Calculated properties

| Formula | Symmetry | Case | Theory | Result |
|---|---|---|---|---|
| diamond cubic Si | Fd-3m | C on Si's site next to interstitial C, charge -1, spin 1/2, about C2v symmetry, nucleus: C with 1 C at 1.44 Å and 2 Si at 1.89 Å, part of the defect and with the most spin | r2SCAN on HSE06 geometries | N↑ − N↓ in the atom's Voronoi cell 0.593 electrons |
| 3C-SiC | F-43m | V_Si center, 3C polytype, charge -1, spin 3/2, about Td symmetry, nucleus: Si with 4 C at 1.88 to 1.89 Å, 4.65 Å from the atom with the most spin, mean of 12 alike | HSE06 | N↑ − N↓ in the atom's Voronoi cell 0.004 electrons; p contribution to the site's PAW-sphere spin magnetisation 0.002 electrons; d-orbital spin population in the atom's PAW sphere 0.001 electrons |
| monoclinic HfO2 | P21/c | C on O's site next to a vacancy of O, charge -1, spin 1/2, on the O site with 4 Hf at a mean 2.20 Å and the O site with 3 Hf at a mean 2.08 Å, about C1 symmetry, nucleus: Hf with 5 O at 2.09 to 2.20 Å and 1 C at 2.11 Å, 4.1 Å from the atom with the most spin | HSE06 | N↑ − N↓ in the atom's Voronoi cell 0.149 electrons; atomic s spin population ρs (PAW sphere) 0.001 electrons; p contribution to the site's PAW-sphere spin magnetisation 0.003 electrons; d-orbital spin population in the atom's PAW sphere 0.066 electrons |
| beta-Si₃N₄ | - | Tiᵢ center, charge +2, spin 1, about S6 symmetry, nucleus: Si with 4 N at 1.72 to 1.78 Å, 3.47 Å from the atom with the most spin, mean of 6 alike | r2SCAN on HSE06 geometries | N↑ − N↓ in the atom's Voronoi cell 0.003 electrons |
| quartz (SiO₂) | P3₂21 | nearest-neighbor V_Si–Hᵢ pair, charge 0, spin 1/2, about C1 symmetry, nucleus: Si with 4 O at 1.61 to 1.62 Å, 3.11 Å from the atom with the most spin | r2SCAN on HSE06 geometries | N↑ − N↓ in the atom's Voronoi cell 0.000 electrons |
| zinc-blende SiGe | - | nearest-neighbor V_Si–Hᵢ pair, an ordered alloy, charge 0, spin 1/2, about Cs symmetry, nucleus: Si with 4 Ge at 2.40 to 2.41 Å, 2.4 Å from the atom with the most spin, mean of 2 alike | HSE06 | N↑ − N↓ in the atom's Voronoi cell 0.042 electrons; atomic s spin population ρs (PAW sphere) 0.001 electrons; p contribution to the site's PAW-sphere spin magnetisation 0.009 electrons; d-orbital spin population in the atom's PAW sphere 0.004 electrons |